Compound & Symmetry & Case & Method & Remark & Principal ⁸⁷Sr hyperfine value (smallest in size) [MHz] & Principal ⁸⁷Sr hyperfine value (middle in size) [MHz] & Principal ⁸⁷Sr hyperfine value (largest in size) [MHz] \\
\hline
monoclinic HfO2 & P21/c & complex of a Nb-on-Hf substitution and a Sr-on-Hf substitution, charge -2, spin 1/2, about C1 symmetry, nucleus: Sr with 7 O at 2.29 to 2.47 Å, part of the defect, 3.31 Å from the atom with the most spin & DFT-HSE06 & the isotropic part lacks core polarization & -0.03 & -0.05 & -0.35 \\